Simulation summary

According to PBEsol, Ge₂COS (Cc) has an effective mass of electrons of 0.37 m₀.